DFT results

Au3Pd3Sn2 [Pm] / TPSS / theoretical band gap: 0.0 eV
Zr₂Ta₃N₅ [R3̄m], at 20 GPa / r²SCAN / volume: 11 Å³ per atom
WMoSe₃Te [P3m1], +1.6% (0001) biaxial strain / HSE06@PBE / theoretical smallest direct gap: 1.337 eV
MnFeNi6 [Fm-3m] / PET-OMat-S (machine-learned potential) / lowest optical phonon at the zone centre (negative if imaginary): 131.7 cm⁻¹
RuRhAl [I4mm], on the lattice of RuCuAl / GGA-PBEsol / density of states within about 0.2 eV of the Fermi level: 1.431 states/eV per atom / mean Fermi velocity: 2.150 10⁵ m/s
WTi₂SnS₈ [C2/m], uniaxially strained by +2% along [001] / GFN1-xTB (tight binding) / volume: 19 Å³ per atom
SiC [Pmma] / PET-OMAD-S (machine-learned potential) (remark: doubtful: it relaxed to a cell whose proportions differ from the given one's by over 8%) / lowest optical phonon at the zone centre (negative if imaginary): 188.4 cm⁻¹
IrAl3 [R-3m], -1.6% uniaxial strain along [1-100] / GGA-PBEsol / density of states within about 0.2 eV of the Fermi level: 0.387 states/eV per atom / energy relative to the unstrained cell: 2.348 meV/atom / uniaxial stress, positive in tension: -3.071 GPa
CuAlTe₂ [P3m1], +1% (0001) biaxial strain / DFT-LDA / lowest optical phonon at the zone centre (negative if imaginary): 30.68 cm⁻¹
Sn₇Ge₃Si₂ [P3m1], uniaxially strained by -0.8% along [11̄00] / GFN1-xTB (tight binding) / energy relative to the unstrained cell: 0.343 meV/atom / uniaxial stress, positive in tension: -0.422 GPa
kesterite MgCu₂SnS₄, uniaxially strained by +1.5% along [001] / PBE+D3(BJ) / hole mass (harmonic mean over directions): 0.337 m_e
Y₃TaO₇ [Cmmm], lattice fixed to that of La₃TaO₇ / HSE06@PBE / theoretical smallest direct gap: 5.146 eV
ilmenite-type MgSnO₃ [R3̄] / HSE06@PBE / theoretical smallest direct gap: 4.330 eV
double perovskite Cs₂InSbBr₆, -3% biaxial strain in (111), no Poisson relaxation / PET-OMat-S (machine-learned potential) / energy relative to the unstrained cell: 7.863 meV/atom / mean in-plane stress, positive in tension: -1.129 GPa
ordered Zr₀.₅Ti₀.₅O₂ [Pmn2₁] / r²SCAN (remark: doubtful: it includes the strain energy of another functional's geometry) / formation energy: -3.5 eV per atom [experiment: ZrTiO4 (Pbcn): formation enthalpy = -2024.1 kJ/mol, or -3.4964 eV/atom (298 K)]
ordered In₀.₅Al₀.₅P [P3m1], uniaxially strained by +1% along [11̄00] / GGA-PBEsol / volume: 23 Å³ per atom